{"compound": "wurtzite GaN with Y on 33.3% of the cation sites", "system": "(0001) film at -3% biaxial strain, one quasi-random Ga32Y16N48 cell, single domain", "method": "r²SCAN", "remark": "not checked against measurements", "stiffness matrix element C11 [GPa]": 237, "stiffness matrix element C12 [GPa]": 129, "stiffness matrix element C13 [GPa]": 123, "stiffness matrix element C33 [GPa]": 263, "stiffness matrix element C44 [GPa]": 41}
{"compound": "adsorbed H2Se on clean TiN(100)", "system": "adsorbed as the whole molecule, 0.86 per square nanometre", "method": "r²SCAN+rVV10", "remark": "this method missed its lab check; the program warned about an electronic state", "adsorption energy, negative when adsorption is favourable [eV]": -0.57}
{"compound": "the gas-phase dissociative electron attachment e⁻ + Ge(OEt)2 → Ge(OEt) + OEt⁻", "method": "B2GP-PLYP-D3(BJ)//ωB97X-D3(BJ)", "remark": "not checked against measurements", "thermochemical onset at 0 K [eV]": 2.38}
{"compound": "hexagonal GaN", "system": "N interstitial paired with a N interstitial (N(i)–N(i)), charge 0, atom: N with 2 N at 1.24 to 1.36 Å and 1 Ga at 1.89 Å, part of the defect", "method": "HSE06 ΔSCF on r²SCAN geometries", "remark": "such values missed their lab check", "N 1s XPS chemical shift relative to the defect-free host [eV]": 3.73}
{"compound": "gaseous Co(O2CH)", "system": "name: (formato)cobalt", "method": "ωB97M-V//ωB97X-D3(BJ)", "multiplicity of the most stable spin state": 3}
{"compound": "am-InGaZnO4", "system": "O atom (bonded to 1 Ga and 3 Zn; 2.78 Å from the defect) at an O vacancy holding one H (charge -1; as H on metal; the missing O was bonded to 3 In and 1 Ga; nearest metals Ga at 1.5 Å, Zn at 1.9 Å, Ga at 2.2 Å, Zn at 3.2 Å and Ga at 3.3 Å)", "method": "HSE06 on r²SCAN geometries", "remark": "such values missed their lab check; a learned potential made the glass; metals trap two of the electrons, and in HSE06 such forms are almost never as stable as charge +1", "¹⁷O quadrupolar coupling constant C_Q [MHz]": -3.37}
{"compound": "am-Ga2O3", "system": "O atom (bonded to 3 Ga; 2.72 Å from the defect) at interstitial H (charge +1; as a hydroxyl; nearest metals Ga at 2.4 Å, Ga at 2.6 Å, Ga at 2.6 Å, Ga at 3.1 Å and Ga at 3.4 Å)", "method": "HSE06 on r²SCAN geometries", "remark": "such values missed their lab check; a learned potential made the glass; includes a lasting rearrangement of the glass", "¹⁷O quadrupolar coupling constant C_Q [MHz]": 5.97}
{"compound": "WOI2(a) → WI2(a) + O(a) on the W(110) facet", "method": "optB88-vdW//rev-vdW-DF2", "remark": "this method puts whole depositions too far uphill; a bond is so stretched that an adsorbate may be little more than its pieces", "ΔE_rxn (species adsorbed separately) [eV]": -0.57}